Simulation summary

RuO2* → RuO* + O* on Ru(0001) already carrying 3.9 × 10¹⁴ C adatoms/cm², surface cell area 1.02 nm² / r2SCAN+rVV10//rev-vdW-DF2 (remark: the same calculation in rev-vdW-DF2 missed its lab check on clean surfaces' barriers; the search may have missed a lower arrangement of the layer; any barrier to entering the layer is left out) / transition-state energy relative to the gas-phase reactant: -4.58 eV